{"formula": "Al8Mo3", "sg": "C2/m", "case": "at stoichiometry, unit cell with monoclinic angle β = 101°", "xc": "RPBE + transition-state theory with r2SCAN vibrations", "remark": "the same calculation in r2SCAN missed its lab check on diffusion in compounds; a lower path may exist", "Ea of the net-transport (non-tracer) diffusivity of Mo along a at 300 °C [eV]": 4.66, "base-10 logarithm of the net-transport diffusion coefficient of molybdenum along [100], as distinct from its tracer value, in cm²/s at 100 °C": -62.0, "base-10 logarithm of the net-transport diffusion coefficient of molybdenum along [100], as distinct from its tracer value, in cm²/s at 300 °C": -40.0, "base-10 logarithm of the net-transport diffusion coefficient of molybdenum along [100], as distinct from its tracer value, in cm²/s at 400 °C": -33.9}